DFT results

Calculations on the (011) face of La3AgO6 (P2/m) with r2SCAN yield an ionization potential (IP) of 5.61 eV.
With r2SCAN+D4, we obtain for the (0001) face of GeSbBr (P-3m1) an ionization potential (IP) of 5.99 eV.
Calculations on the (102) surface of MgBeTe2 (I-42d) with r2SCAN+rVV10 yield an ionization potential (IP) of 5.75 eV.
Calculations on the (001) surface of Y2Be2MnSi2O10 (P21/c) with r2SCAN+U yield an ionization potential (IP) of 4.59 eV.
With r2SCAN, we obtain for the (100) surface of ramsdellite TiO2 (Pnma) an ionization potential (IP) of 7.89 eV. In the lab, TiO2 (phase not stated) shows an ionisation energy of 7.3 eV.
With r2SCAN, we obtain for the (100) face of Lu2Ti3O7S2 (Cmc21) an ionization potential (IP) of 7.02 eV.
With r2SCAN+rVV10, we obtain for the (110) face of Y2CdSe4 (Imma) an ionization potential (IP) of 5.75 eV.
Calculations on the (010) face of Be3Se2S (Imm2) with r2SCAN+rVV10 yield an ionization potential (IP) of 6.33 eV.
With r2SCAN, we obtain for the (0001) face of Sr3BeO4 (R-3c) an ionization potential (IP) of 3.64 eV.
With r2SCAN+rVV10, we obtain for the (102) face of Mg2InPN4 (I-42m) an ionization potential (IP) of 4.77 eV.
With r2SCAN, we obtain for the (310) face of LiAl2TaW2N6 (Cmcm) an ionization potential (IP) of 4.04 eV.
Calculations on the (110) surface of Ba4Zn3Al4Si16 (P-43n) with r2SCAN yield an ionization potential (IP) of 3.68 eV.
Calculations on the (001) surface of Cs2Cu2ThS4 (C2/m) with r2SCAN yield an ionization potential (IP) of 1.53 eV.
With r2SCAN+rVV10, we obtain for the (11-20) face of Cd6Te5S (P3m1) an ionization potential (IP) of 5.59 eV.
With r2SCAN, we obtain for the (100) face of Ca3Hf2O7 (Cmc21) an ionization potential (IP) of 4.88 eV.
Calculations on the (001) face of Ba2PbGe2O7 (P-1) with r2SCAN+rVV10 yield an ionization potential (IP) of 5.40 eV.
Calculations on the (01-11) face of alpha-quartz silicon dioxide with PBEsol yield an ionization potential (IP) of 8.00 eV. Experimentally, SiO2 (amorphous) has an ionisation energy of 9.4 eV.
Calculations on the (10-10) face of Sr3Ga2Ge4O14 (strontium gallium germanate) (P321) with r2SCAN yield an ionization potential (IP) of 5.67 eV.
Calculations on the (10-10) face of Ac2SbP (P63/mmc) with r2SCAN+rVV10 yield an ionization potential (IP) of 3.90 eV.
Calculations on the (111) surface of LiWO3 (P-1) with r2SCAN yield an ionization potential (IP) of 4.37 eV.
Calculations on the (001) face of ZnNiP2S6 (C2) with r2SCAN+rVV10 yield an ionization potential (IP) of 6.06 eV.
With r2SCAN, we obtain for the (11-20) face of AcWN3 (R3m) an ionization potential (IP) of 5.03 eV.
With r2SCAN+U, we obtain for the (010) face of FeAsO4 (ferric arsenate) (Pnma) an ionization potential (IP) of 8.35 eV.
Calculations on the (010) face of B4AsP3 (Pmn21) with r2SCAN+rVV10 yield an ionization potential (IP) of 5.06 eV.